We ran PET-MAD-S 1.6+D3(BJ) (machine-learned potential) on trigonal HfZr2Se6 (P-31c, No. 163) and found that its atomic volume is 25.2 Å³/atom.
When monoclinic SiH4 (C2/c, No. 15) is calculated with r2SCAN0, the computed smallest direct gap is 9.029 eV.
When Cs2VBr4I2 (I4/mmm) is calculated with DFT-r2SCAN, the spin polarization around the Fermi energy is 85.35 % and the maximum spin magnetic moment on a single atom is 1.291 μB.
We ran DFT-PBEsol on rhombohedral TiVN2 (R-3m, No. 166) (-2.4% uniaxial strain along [11-20]) and found that its atomic volume is 8.8 Å³/atom.
When rhombohedral Ti3Nb2V2N7 (R3m, No. 160) (+2.25% biaxial strain in the (0001) plane, other dimensions held) is calculated with DFT-r2SCAN, the average nearest-neighbor distance is 2.138 Å, the minimum first-shell distance around V is 2.081 Å and the maximum distance from V to its first-shell neighbors is 2.149 Å.
When cubic CsVCl6 (F-43m, No. 216) is calculated with r2SCAN+SOC, the energy relative to the R-3m phase is -5.45 meV atom⁻¹.
We ran DFT-r2SCAN on hexagonal InSn (P-6m2, No. 187) and found that its E_f is 0.13 eV atom⁻¹.
When monoclinic Y5Rh2O12 (C2/m, No. 12) (at 4 GPa) is calculated with DFT-PBEsol (remark: doubtful: the smearing may have much effect on the result), the magnetic moment is 0.14 μB/atom.
When tetragonal IrSe2 (P42/mnm, No. 136) is calculated with LDA (VWN), the N(E) within ~0.2 eV of EF is 1.111 states/eV per atom.
When SrAu2GeO4 (I222) is calculated with DFT-PBEsol, the atomic volume is 16.0 Å³/atom.
When monoclinic Mn5Fe (Cm, No. 8) (+1.6% biaxial strain in the (100) plane, other dimensions held) is calculated with MEAM (force field), the elastic strain energy is 5.664 meV atom⁻¹ and the mean in-plane stress σ∥ (positive = tensile) is 4.428 GPa.
We ran EAM (force field) on monoclinic Ni2Ag3Cu2 (C2/m, No. 12) (remark: without LO-TO splitting) and found that its ω_max(Γ) is 210 cm⁻¹.